DFT results

With r²SCAN, we obtain for cubic uranium trialuminide (No. 221) a net moment of 0.00 μB/atom. With HSE12s, we obtain for trigonal Fe2Co (No. 164) (biaxial ε_∥ = +2.4%, (0001) plane) a net moment of 2.65 μB/atom. With r²SCAN, we obtain for Mn3Co2Ni7 (Pmmm) (at 4 GPa) a net moment of 1.52 μB/atom. With GGA-PBEsol, we obtain for rhombohedral CrRuIrGa (No. 160) a net moment of 0.00 μB/atom.